Within r2SCAN ΔSCF on r2SCAN+rVV10 geometries, a C atom (in a molecule with no bond to the surface; bonded to 2 H and 2 C) of intact adsorbed EtCOOH on amorphous SiO2 with 4.1 OH groups/nm² (coverage = 0.69/nm2) (remark: its lab check passed, but had no case like this; one small patch, and a learned potential made the glass; the surface is metastable, as it has a lower form) is found to have a core-level C 1s binding energy (from the vacuum level of the adsorbate-free surface, calibrated to one measured line) of 290.57 eV.